formula & case & theory & remark & initial-state ΔBE(O 1s) vs. the O mean in the defect-free film [eV] & initial-state ΔBE(O 1s) vs. the same atom without the defect [eV] \\
\hline
InGaZnO$_{4}$ quenched into the amorphous state at 3 K ps⁻¹ & O atom (bonded to 1 In, 1 Ga and 1 Zn; 3.20 Å from the defect) at interstitial H (charge +1; as a hydroxyl; nearest metals Ga at 2.3 Å, Ga at 2.6 Å, In at 2.8 Å, In at 3.1 Å and In at 3.1 Å) & DFT-r2SCAN & not checked against measurements; a learned potential made the glass; without the cell's charged background, about 0.2 eV higher per unit of positive charge; with the core hole its sign may differ & 0.09 & 0.25 \\